Calculated properties

RPBE on r²SCAN geometries predicts that cadmium impurity atoms dissolved in rhodium aluminide (No. 221) (chemical-potential range limited by precipitation of the pure elements or by vacancies forming spontaneously, without other compounds as competing phases) (remark: the same calculation in r2SCAN missed its lab check) has an activation energy for Al-vacancy-mediated diffusion at equilibrium under Rh-rich conditions, referenced to the most stable site of 1.96 eV and an activation energy for Al-vacancy-mediated diffusion at equilibrium under Al-rich conditions, referenced to the most stable site of 3.55 eV.
optB86b-vdW on r²SCAN geometries gives hafnium impurity atoms dissolved in platinum dialuminide (No. 225) (chemical-potential range limited by precipitation of the pure elements or by vacancies forming spontaneously, without other compounds as competing phases) (remark: the same calculation in r2SCAN missed its lab check) an activation energy for Al-vacancy-mediated diffusion at equilibrium under Pt-rich conditions, referenced to the most stable site of 1.81 eV and an activation energy for Al-vacancy-mediated diffusion at equilibrium under Al-rich conditions, referenced to the most stable site of 3.14 eV.